When a complex of As on the Ga site and a Ga monovacancy in zinc-blende gallium arsenide (F-43m) (charge -2, spin 1/2, about Cs symmetry, nucleus: Ga with 4 As at 2.45 to 2.46 Å, 10.23 Å from the atom with the most spin, mean of 2 alike) is calculated with HSE06 (remark: the isotropic part lacks core polarization), the ⁶⁹Ga principal hyperfine coupling constant (smallest in magnitude) is 47.9 MHz, the ⁶⁹Ga principal hyperfine coupling constant (second largest in magnitude) is 48.2 MHz and the ⁶⁹Ga A-tensor eigenvalue of largest magnitude is 52.0 MHz. We ran rev-vdW-DF2 on the reaction Si2H6* → SiH3SiH2* + H* on Rh(211) precovered with 5.6 Cl per nm² (1.07 nm² cell) (remark: this method missed its lab check on clean surfaces' barriers; a bond is so stretched that an adsorbate may be little more than its pieces; an adsorbed state may be short-lived; the saddle has no imaginary mode on a rigid slab; the saddle is mainly another motion than the bond's breaking) and found that its reverse activation barrier from the separately adsorbed products is 2.12 eV. When an O atom (bonded to 4 In; 3.78 Å from the defect) at two interstitial H from a split H2 (charge 0; as one H on metal and a hydroxyl; the metals nearest to either H are In at 1.9 Å, In at 2.0 Å, In at 2.5 Å, In at 2.6 Å and In at 2.7 Å) in In-Ga-Zn oxide (amorphous, 10:1:1 metal atomic ratio) is calculated with HSE06 on r2SCAN geometries (remark: such values missed their lab check; a learned potential made the glass), the C_Q(¹⁷O) is 2.57 MHz. We ran RPBE//rev-vdW-DF2 on the bond-breaking step that turns adsorbed SiHCl3 into adsorbed SiHCl2 plus chlorine adatom on Si/Ti-terminated Ti5Si3(0001) (remark: not checked against measurements; the program warned about an electronic state) and found that its reaction energy E_rxn, non-interacting separate adsorbates is -1.64 eV. When the reaction O-H* + O-Y(C5H5)2* → (O)2Y(C5H5)* + CpH (later ligand exchange; following O-H* + YCp3 → O-Y(C5H5)2* + CpH; the grafted Y is bonded to one O and one OH of the surface) on hydroxylated bixbyite Y2O3(111), with 3.1 bridging OH per nm² (1.94 nm² cell) is calculated with ωB97M-V//r2SCAN+rVV10 (remark: not checked against measurements), the net reaction energy to the desorbed, separated products is 1.63 eV, the reaction energy to separated products at the most favourable site found is 1.51 eV and the reaction energy to the adsorbed products, before desorption is 1.78 eV. When TaAl3 (I4/mmm) (D022 structure, in biaxial tension in (110), equal strains in the plane, free along its normal) is calculated with r2SCAN, the ε_⊥ at biaxial strain ε_∥ = 12% is -2.5 %. When the recoil ejection of H from the surface of molybdenum (110) (clean starting surface, added hydrogen coverage 3.6 nm⁻²) (outermost H atom with 3 H-Mo bonds to the surface, recoil along the outward surface normal, 0.84 nm² cell, 0 K) is calculated with r2SCAN molecular dynamics (remark: this method missed its lab check on differences between elements' cohesive energies), the energy threshold for recoil-induced ejection (E_thr) is 3.22 eV and the recoil-threshold to frozen-atom-removal energy ratio is 1.01. When a complex of Si on the Ga site and Zn on the Ga site in CuAu-I ordered GaInAs2 (In and Ga in alternate (001) planes (the real alloy is mostly random), charge 0, Cs symmetry, local vibrational mode: the highest of 3) is calculated with r2SCAN, the harmonic wavenumber ν̃ is 366 cm⁻¹, the harmonic vibrational frequency (64-site supercell, single k-point) is 367 cm⁻¹ and the harmonic frequency with the defect's ²⁸Si replaced by ³⁰Si is 356 cm⁻¹.